Calculated properties

According to MACE-MPA-0+D3(BJ) (machine-learned potential), Ba3NiO4 in R-3c (+2.4% uniaxial strain along [11-20]) has a volume of 19.0 Å³/atom. At the PBEsol level, Ga1 Lu1 Se2 in No. 6 shows a mass per unit volume of 8.129 g/cm3, a mean nearest-neighbor separation of 2.620 Å, a unit-cell edge length a of 3.871 Å, a unit-cell edge length b of 4.013 Å, a unit-cell parameter c of 5.630 Å and a lattice angle β of the conventional cell of 109.9 deg. At the rSCAN level, In1 S3 in No. 1 (remark: doubtful: it includes the strain energy of another functional's geometry) shows a formation energy from the elements of -0.38 eV atom⁻¹. According to GAM, Pd5SnSe2 in I4/mmm (-1.5% biaxial strain in the (001) plane) has a N(E) within ~0.2 eV of EF of 0.389 states/eV per atom. At the LDA level, ordered Mo₀.₅W₀.₅Si₂ in No. 65 shows a N(E) within ~0.2 eV of EF of 0.085 states/eV per atom. At the HSE06 level, As4 Mo2 Ta1 W1 in No. 38 (remark: doubtful: it includes the strain energy of another functional's geometry) shows a formation energy from the elements of -0.31 eV atom⁻¹. At the r²SCAN level, As1 La2 Te1 in No. 166 (+0.5% biaxial strain in the (11-20) plane) shows a volume of 32.2 Å³/atom. At the PET-OMat-S (machine-learned potential) level, YRu2Ga2C in P4/mmm shows a volume of 15.5 Å³/atom. At the PBEsol level, Ga1 Mn1 in No. 198 shows a N(E) within ~0.2 eV of EF of 0.884 states/eV per atom, a spin polarisation of the electronic states near the Fermi level of -24.77 % and a maximum local spin moment of 2.089 Bohr magnetons. According to PET-OMAD-S (machine-learned potential), Cd2 S3 Se1 Zn2 in No. 35 has a volume of 22.6 Å³/atom. According to PBEsol, Cu3 S2 Ta1 Te2 in No. 35 (remark: without LO-TO splitting) has a top zone-centre optical mode of 403 cm-1. At the r²SCAN level, Al1 Ga1 Mg1 S1 Se1 Te2 in No. 1 (+1% biaxial strain in the (010) plane) (remark: doubtful: two programs disagree under PBEsol) shows a minimum first-shell coordination distance d_min of Ga of 2.330 Å.